| Formula | Symmetry | Theory | Remark | Mixing energy relative to K3TeF and K3TeH in the Pm-3m structure [meV atom⁻¹] |
|---|---|---|---|---|
| K9Te3HF2 | P-3m1 | GGA-PBE | doubtful: it includes the strain energy of another functional's geometry | -1.375 |